Simulation summary

- rutile tin(IV) oxide (P42/mnm), Ru_Sn, charge 0, spin 1, about D2h symmetry, nucleus: Sn with 6 O at 2.05 to 2.10 Å, 3.7 Å from the atom with the most spin, mean of 4 alike: HSE06 (remark: the isotropic part lacks core polarization) isotropic ¹¹⁹Sn hyperfine coupling a -21.5 MHz, axial ¹¹⁹Sn hyperfine coupling b (A∥ = a + 2b) -2.16 MHz